## wurtzite Al$_{0.75}$Sc$_{0.25}$N doped with Hf (6.25% of cation sites), charge-compensated by cation vacancies (2.08% of cation sites), (0001) film, -3% biaxial strain, one Al$_{32}$Sc$_{12}$Hf$_3$N$_{48}$ SQS, lowest-barrier unconstrained switching path found, 48 f.u.
DFT-LDA results
remark: not checked against measurements
switching barrier: 80.6 meV per formula unit

## gas-phase oxidative addition RhCp + H2S → RhHCp(SH)
ωB97X-D3(BJ) results
S-H distance (broken bond, in the product): 2.58 Å
S-H Mayer bond order (broken bond, in the product): 0.06
Rh-S distance (new bond in the product): 2.20 Å
Rh-S Mayer bond order (new bond in the product): 1.12
Rh-H distance (new bond in the product): 1.56 Å
Rh-H Mayer bond order (new bond in the product): 0.89

## TiO$_2$:Be,W (α-PbO$_2$ type, 1 Be_Ti + 1 W_Ti per 16 f.u.), space group P1, fully optimized lattice, most stable atomic arrangement found
r2SCAN+rVV10 results
remark: not checked against measurements; the α-PbO2-type cell is partly reconstructed; the α-PbO2-type cell's phonons weren't tested
mean bond length of Ti: 1.938 Å
effective coordination number of Ti: 5.5
mean bond length of W: 1.890 Å
effective coordination number of W: 5.5
mean bond length of Be: 1.647 Å
effective coordination number of Be: 3.7

## a free-standing (101) film of 6 cation layers cut from tetragonal (P42/nmc) ZrO2, indexed on a 3.6 × 3.6 × 5.2 Å cell, bare, doped with 2 Nd for Zr and 1 O vacancy per 45 Å² cell, dopants in the second cation layer
one-shot HSE06 on r2SCAN+rVV10 orbitals and geometries results
remark: the same calculation in r2SCAN+rVV10 missed its lab check; the doped film is only metastable with the dopants in the middle; includes a rearrangement of a face with the dopants in the middle
segregation energy from the film's middle (negative if favorable): -0.461 eV per Nd

## hydroxylated monoclinic HfO2(-111), with 2.3 terminal OH and 2.3 bridging OH per nm², after adding 6.1 HF per nm², one impact of a neutral 25 eV Ar atom, θ = 0°, aim point 0.1 Å from the topmost Hf atom, impact parameters 1.56 Å to H at 0.9 Å above the top and 1.62 Å to H at 0.8 Å above the top, T = 0 K, at peak force on the projectile
RPBE on r2SCAN geometries results
remark: not checked against measurements; one trajectory, not a mean
potential energy (relative to the slab at rest and the projectile far away): 9.81 eV

## elementary step MoO$_2$Cl$_2$* → MoOCl$_2$* + O* on the Si termination of Mo$_3$Si(110) at 7.4 nm⁻² Cl precoverage, simulation cell of 1.35 nm² in the surface plane
harmonic transition-state theory on rev-vdW-DF2 results
remark: this method missed its lab check on clean surfaces' barriers; the layer rearranges into a higher form than its reference, and a lower one may exist; any barrier to entering the layer is left out; may be too fast, as any rise to the separated fragments isn't counted
log10 of the reaction probability per collision from the gas (300 °C, if the layer doesn't block it): -1.2

## the reaction Cu(hfac)2(g) + 4 O2(g) + 2 NH3(g) → Cu(s) + Hhfac(g) + 5 CO2(g) + N2(g) + 6 HF(g), Hhfac: hexafluoroacetylacetone (enol), hfac: hexafluoroacetylacetonate
r2SCAN+rVV10//rev-vdW-DF2 results
remark: this method missed its lab check, putting depositions too far uphill
electronic reaction energy: -17.61 eV
reaction free energy with each gas at 1 bar (200 °C): -22.04 eV
reaction free energy with each gas at 1 bar (300 °C): -22.91 eV
reaction free energy with each gas at 1 bar (400 °C): -23.78 eV

## alpha-quartz SiO$_2$, pair made of sulfur substituting for oxygen and hafnium substituting for silicon (SO–HfSi), charge +1, spin 1/2, about C1 symmetry, nucleus: Hf with 5 O at 1.89 to 2.54 Å and 1 S at 2.74 Å, part of the defect, 2.74 Å from the atom with the most spin
PBEsol on HSE06 geometries results
remark: the isotropic part lacks core polarization
isotropic ¹⁷⁷Hf hyperfine coupling a: -16.5 MHz
axial ¹⁷⁷Hf hyperfine coupling b (A∥ = a + 2b): -0.32 MHz

## the aqueous oxidation of the Si-Si bond of Si(OH)F-Si on an edge of a ten-atom cage cut from silicon and capped with H, as on a (100) face (a cluster model of silicon) by H2SO5, 3 further explicit waters, etchant at 1 mol/L, its parts already together, multistep oxidation
ωB97M-V/SMD//B3LYP-D4 results
remark: this method missed its lab check; a lower path may exist
Gibbs energy barrier at 25 °C (largest rise from the reactants or any minimum reached first): 70.2 kJ/mol
log10 of the Eyring rate per bond in s⁻¹ (25 °C, 1 mol/L of preassociated etchant): 0.5

## 4H-SiC, pair made of magnesium substituting for silicon and fluorine substituting for carbon (MgSi–FC), 4H polytype, charge state -1, point group Cs
r2SCAN meta-GGA results
bond length F-Si (at the defect): 1.639 Å
net spin moment: 0 μB

## reaction Cu(P(CH3)3)(Cp)* → Cu(Cp)* + P(CH3)3* on Al-terminated θ-CuAl2(001) precovered with 6.0 C2H5 per nm², simulation cell of 1.83 nm² in the surface plane
harmonic transition-state theory on rev-vdW-DF2 results
remark: this method missed its lab check on clean surfaces' barriers; the surface itself rearranges; it may split as it lands; the layer rearranges into a higher form than its reference, and a lower one may exist; the search may have missed a lower arrangement of the layer; getting through the layer probably has a higher barrier; may be too fast, as any rise to the separated fragments isn't counted
log10 of the forward rate constant in s⁻¹ (200 °C): -8.0
log10 of the forward rate constant in s⁻¹ (300 °C): -4.6
log10 of the forward rate constant in s⁻¹ (400 °C): -2.2

## Ta$_4$N$_5$ (#87), rhenium interstitial migration
PBEsol on r2SCAN geometries results
remark: not checked against measurements; a lower path may be missing
migration barrier (in all three dimensions): 5.13 eV
solution energy at the highest saddle (against bulk Re): 8.44 eV

## gaseous InMe(PH3), name: methyl(phosphine)indium
binary-encounter-Bethe (BEB) theory on G0W0 levels//ωB97X-D3(BJ) results
remark: not checked against measurements
total electron-impact ionization cross section at 8 eV: 0.297 Å²
total electron-impact ionization cross section at 10 eV: 1.00 Å²
total electron-impact ionization cross section at 12 eV: 1.90 Å²
total electron-impact ionization cross section at 15 eV: 3.75 Å²
total electron-impact ionization cross section at 20 eV: 6.87 Å²
total electron-impact ionization cross section at 30 eV: 10.8 Å²

## zinc-blende GaSb (F-43m), vacancy of Ga, net spin 2 μB at charge -1 and 1 μB at charge -2
DD-r2SCAN results
remark: the spin is unsure; depends on the cell's size
mass-weighted displacement ΔQ between the charge states (-1/-2): 2.23 amu^½ Å
largest displacement of an atom between the charge states (-1/-2): 0.08 Å

## amorphous phase of GeSe, reaction Ge-Ge + CH3OH → Ge-OCH3 + H-Ge of one molecule with one Ge-Ge bond, site picked for a low transition state and a low product: 2.52 Å bond, attacked Ge coordinated by 3 Se and 1 Ge, leaving Ge coordinated by 2 Se and 2 Ge at 96°, 102°, 140° to the bond
r2SCAN+rVV10 results
remark: barely checked against measurements; a learned potential made the glass; other bonds change too; probably about 0.2 eV too low, to judge by coupled cluster on molecules; a higher saddle may lie on the way
transition-state energy (relative to the free gas and the empty glass): 1.22 eV
activation barrier (from the molecule's lowest state beside the bond): 1.26 eV

## Zn$_4$SeS$_3$ (#215), interstitial chromium atom (Cr$_\text{i}$), ordered alloy, under the most favorable growth conditions for the defect, Δμ_Cr = -0.06 eV relative to the elemental phase
r2SCAN with HSE06 band edges results
remark: a lower state may be missing; an unsure finite-size correction; not checked against measurements
formation energy with Fermi level at valence band top (charge +3): -0.70 eV

## amorphous In-Ga-Zn-O (In:Ga:Zn = 2:3:1), interstitial H (charge -1)
r2SCAN meta-GGA results
remark: not checked against measurements; a learned potential made the glass; with the core hole its sign may differ; some sites aren't minima in HSE06; some sites include a lasting rearrangement of the glass; most sites probably have a lower form
scatter (1σ) of the initial-state O 1s binding-energy shift (among 32 sites, each averaged over the O within 4 Å of the defect, relative to the same atoms without it): 0.10 eV

## Ni atom inserted into amorphous Si$_4$O$_5$N$_2$, charge: 0, configurational average over supercells
r2SCAN meta-GGA results
remark: a learned potential made the glass; a saddle is unconfirmed
Bader charge of Ni (at the transition state of migration): -0.03 e
net spin moment (at the transition state of migration): 0.0 μB
distance from Ni to its nearest atom (at the transition state of migration): 1.93 Å
strain energy of the glass (at the transition state of migration): 1.75 eV

## InAs (#216), under uniaxial strain perpendicular to (110), in-plane lattice parameters fixed
r2SCAN meta-GGA results
longitudinal modulus (at small strain): 102 GPa

## SiH2CH3 adsorbed on Si-terminated tetragonal MoSi2(112) precovered with 6.5 Br per nm², 1.24 nm² cell
rev-vdW-DF2 results
remark: the surface itself rearranges; the layer rearranges into a higher form than its reference, and a lower one may exist; the layer has a lower arrangement that the search missed
net Bader charge on the adsorbate: 0.22 e
work function change on adsorption: -0.38 eV
highest harmonic wavenumber of the adsorbate: 3041 cm-1

## amorphous Ga-Zn-O with Ga:Zn = 2:1, Ga atom (bonded to 4 O at 1.80 to 1.89 Å), defect-free quenched configuration #4
r2SCAN meta-GGA results
remark: such values missed their lab check; a learned potential made the glass; the sign means little, as η is near 1
quadrupole coupling C_Q of ⁷¹Ga: -13.3 MHz
field-gradient asymmetry η: 0.93

## H interstitial in the (011) twin boundary of TiSi$_2$ with the C54 structure, one impurity atom per 1.13 nm², a being the shortest cell edge and c the longest
r2SCAN meta-GGA results
remark: not checked against measurements; the fracture surfaces are metastable; may depend strongly on the coverage
Rice-Wang change in the work of separation per solute atom (negative if embrittling) (solute at its most stable site on either fracture surface): -0.73 eV

## oxidation of the Si-Si bond of Si(OH)-Si by ClO⁻ in water, at a corner of a ten-atom silicon cage capped with H as on a (111) face (cluster model), one-step oxidation, [etchant] = 1 M, 3 extra explicit H2O
r2SCAN-D4/SMD//B3LYP-D4 results
remark: this method missed its lab check
Gibbs energy of the reactant complex relative to the separated reactants (25 °C): 7.7 kJ/mol
Gibbs energy of the transition state relative to the separated reactants (2 Si-O bonds form, Si-Si breaks and O-Cl breaks, 25 °C): 35.4 kJ/mol
Gibbs energy of the product complex relative to the separated reactants (25 °C): -451.6 kJ/mol

## cleavage of the Hf–O bond of Hf(OSiH$_3$)$_2$(OH)–OSiH$_3$, a molecular model of hafnium silicate, by H$_2$O$_2$ in aqueous solution with retention of the O–O linkage, extra explicit H2O: 3, etchant: 1 mol/L, path: alternative to lowest found, mechanism: metal binds incoming group first
LC-ωPBE-D3(BJ)/SMD//B3LYP-D4 results
remark: this method missed its lab check; the metal has fewer neighbors than in many solids, so may react far more easily than its film; the metal may hold too few waters; ωB97M-V's barriers on metals are below measured ones; forms with a further bridge, which can be much lower, were left out
Gibbs energy barrier at 25 °C (largest rise from the reactants or any minimum reached first): 55.9 kJ/mol